First-principles data

| formula | symmetry | case | method | remark | energy of formation [eV] |
|---|---|---|---|---|---|
| SrMg6Ga2 | P4/mmm | neutral Mg vacancy (site 3 of 3), 36-atom cell, from the pure elements | BEEF-vdW | doubtful: it includes the strain energy of another functional's geometry | 1.1 |